We ran DFT (PBEsol) on SbSe$_{3}$ (P4/mmm) and found that its heat of formation is 0.1 eV/atom.

When Al$_{2}$GaPSb$_{2}$ (P3m1) is calculated with DFT (PBE), the heat of formation is -0.2 eV/atom.